Ca4Si2O7F2 (P21/c) by HSE06 -> high-frequency relative permittivity 2.56, index of refraction 1.60, n_max − n_min 0.008, reflectivity below the band gap 0.053, electronic polarizability 16.6 Å³ per formula unit; vs measured: refractive index 1.595 (cuspidine, at 589 nm, single listed index)